Computed values

## amorphous ZrO2, reaction Zr-O + NH3 → Zr-NH2 + H-O of one molecule with one Zr-O bond, at one 2.02 Å bond picked for a low transition state, with the attacked Zr bonded to 6 O, and the leaving O to 3 Zr at angles of 130° and 132° to the bond, with the molecule beside it, before it reacts
r2SCAN+rVV10 results
remark: a learned potential made the glass; other bonds change too
attacked-Zr Bader charge: 2.62 e
net Bader charge on the departing O: -1.34 e
Bader effective charge of the N atom originating from the molecule: -1.38 e
QTAIM charge of the transferred H atom: 0.42 e

## Zr2Al2O7 glass, reaction Zr-O + H2O → Zr-OH + H-O of one molecule with one Zr-O bond, at one 1.97 Å bond picked for a low product, with the attacked Zr bonded to 6 O, and the leaving O to 3 Zr at angles of 104° and 146° to the bond, in the product
r2SCAN+rVV10 results
remark: a learned potential made the glass; other bonds change too; the molecule splits at another bond first; the attacked bond doesn't fully break
attacked-Zr Bader charge: 2.65 e
net Bader charge on the departing O: -1.35 e
Bader effective charge of the O atom originating from the molecule: -1.39 e
QTAIM charge of the transferred H atom: 0.64 e